First-principles data

Ag2ClCs2 (P4/mmm) by r2SCAN, from the optical spectrum => free-carrier plasma energy 3.95 eV
LuTc2 (P63/mmc) by r2SCAN => enthalpy of formation -0.28 eV atom⁻¹
K3SbS4 (I-43m) by G0W0 from r2SCAN (with r2SCAN's spin-orbit coupling added) => calculated min. direct gap (G0W0, incl. SOC) 4.38 eV, smallest vertical gap minus band gap by single-shot GW including spin-orbit effects 0.15 eV
GeMgNa2S4 (I-4) by r2SCAN => enthalpy of formation -1.15 eV atom⁻¹
Ca2IPtSi (R3m), wavelength: 633, thickness: 10 by r2SCAN => smallest eigenvalue of the plasma frequency tensor 0.55 eV, R(633 nm) 49 %, plasmonic figure of merit −ε′/ε″ at 633 nm 0.00, L* value 64, a* (CIE 1976 L*a*b*) 16, yellowness (b*) 16
AgBr4Ga (I4_1/a) by r2SCAN+rVV10 => enthalpy of formation -0.77 eV atom⁻¹
Lu7Sb7Zr3 (P4/nmm) by r2SCAN+rVV10 => magnetization M 0.00 Bohr magnetons per atom
LiRbS (Pnma) by r2SCAN => TD-DFT reflectivity R at λ = 58.4 nm 3.1 %, TD-DFT reflectivity R at λ = 30.4 nm 0.28 %, absorption length at 58.4 nm (TDDFT) 14.7 nm, absorption length at 30.4 nm (TDDFT) 78.1 nm, optical penetration depth at 30.4 nm divided by that at 58.4 nm 5.3